First-principles data

compound & symmetry & theory & lowest optical phonon at the zone centre (negative if imaginary) [cm⁻¹] & mean lattice thermal conductivity at 300 K [W/(m K)] & lattice thermal conductivity across the c axis at 300 K [W/(m K)] & lattice thermal conductivity along the c axis at 300 K [W/(m K)] & mean lattice thermal conductivity at 300 K with a single isotope of each element [W/(m K)] \\
\hline
BaAs & P-62m & DFT (PBEsol) & 60.71 & 1.704 & 1.778 & 1.557 & 1.707 \\